We ran hybrid DFT (HSE06) on trigonal Pr$_2$H$_2$SeS in P$\bar{3}$m1, No. 164 (remark: 4f levels left out) and found that its theoretical direct band gap is 2.78 eV.
We ran DFT (r2SCAN) on Y4ScPd5 in P4/mmm and found that its spectral width of the hyperbolic regime is 0.00 eV and its interband ε$_2$ averaged over 800–2500 nm is 9.2.